With rVV10, we obtain for Mo3S4SeTe (space group Cm) (remark: without LO-TO splitting) a highest zone-center phonon of 414 cm-1. With PBEsol, we obtain for LaLuCu2O2Se2 (space group P4mm) a hole mass (harmonic mean over directions) of 0.490 m_e, a shear modulus (Hill average) of 31.92 GPa, a Young's modulus (Hill average) of 85.63 GPa, an elastic constant C11 of 182.5 GPa and an elastic constant C12 of 54.27 GPa. With PET-OMat-S (machine-learned potential), we obtain for moissanite-6H (silicon carbide) ((0001) biaxial strain, ε = +2.4%) an energy relative to the unstrained cell of 20.28 meV/atom and a mean in-plane stress, positive in tension of 12.24 GPa. With PBEsol, we obtain for ordered GaP0.6Sb0.4 (space group R3m) ((11-20) biaxial strain, ε = +3%) (remark: without LO-TO splitting) a highest zone-center phonon of 333 cm-1. With PBEsol, we obtain for Y2Ni8SnGe (space group Immm) a bulk modulus of 157 GPa. Calculations on Nb4CN (space group I-4m2) with PBEsol yield a volume of 13.7 Å³/atom. With LDA, we obtain for CaMg2As2 (space group P-3m1) a computed band gap of 1.09 eV. With GFN1-xTB (tight binding), we obtain for Al4P2AsSb (space group R3m) (remark: without LO-TO splitting) a highest zone-center phonon of 416 cm-1. With PBEsol, we obtain for Ti2Sn2Te3SSe4 (space group P1) (shear strain of +2.4% between the [010] and [001] directions) a lowest optical phonon at the zone centre (negative if imaginary) of 24.70 cm⁻¹. Calculations on KTiO3 (space group C2/m) with HSEsol+SOC yield a volume of 11.9 Å³/atom. With SCAN+rVV10, we obtain for Sn2AlNbO6 (space group Pmm2) a volume of 12.4 Å³/atom. Calculations on In4Co (space group I4/mmm) with r2SCAN yield a density of states within about 0.2 eV of the Fermi level of 0.589 states/eV per atom. Calculations on CdHg4Zn3S8 (space group P3m1) with r2SCAN+D4 yield a computed smallest direct gap of 0.460 eV. Calculations on W2VMo3Cr2 (space group I4mm) with HSE06 yield a bulk modulus of 288 GPa. Calculations on silver gallium telluride (space group P-4m2) with B1WC yield a computed band gap of 0.53 eV. Experiment gives AgGaTe2 (chalcopyrite, I-42d) a band gap of 1.32 eV (300 K). With PBEsol, we obtain for TiSi3Ge4 (space group Pm) a lowest optical phonon at the zone centre (negative if imaginary) of 54.49 cm⁻¹. Calculations on tetragonal yttrium oxyfluoride (space group P4/nmm) (shear strain of +4.5% between the [110] and [001] directions) with PBEsol yield an energy relative to the unstrained cell of 2.866 meV/atom and a shear stress of 1.550 GPa. With Stillinger-Weber (force field), we obtain for Cd3ZnSe2Te2 (space group P3m1) a lowest optical phonon at the zone centre (negative if imaginary) of 40.92 cm⁻¹. Calculations on Sn3Si2Ge (space group Imm2) (-1.5% biaxial strain in the (001) plane) with LDA yield a volume of 25.7 Å³/atom. Calculations on NbCoSi (space group P4/nmm) with PBEsol yield a lowest optical phonon at the zone centre (negative if imaginary) of 155.4 cm⁻¹, a resistivity from phonons at 300 K (in the basal plane) of 20.97 μΩ cm, a resistivity from phonons at 300 K (along c) of 30.23 μΩ cm, an electron-phonon coupling constant λ of 0.156 and an electrons' mean free path at 300 K of 10.08 nm. Calculations on TiSn3S7Se (space group R3m) with HSE06 yield a computed smallest direct gap of 1.337 eV. With SCAN, we obtain for BaSc2Mg (space group Fm-3m) a formation energy of 0.36 eV/atom. Calculations on Hg5ZnS2Te4 (space group P3m1) with PBEsol yield an elastic constant C44 of 12.76 GPa, a Poisson's ratio (Hill average) of 0.357, a longitudinal speed of sound in a polycrystal of 2.971 km/s, a transverse speed of sound in a polycrystal of 1.399 km/s and an elastic Debye temperature of 150.6 K. With HSE06, we obtain for LiSc2TaO6 (space group R3) (+2.25% biaxial strain in the (0001) plane) a lowest optical phonon at the zone centre (negative if imaginary) of 150.2 cm⁻¹.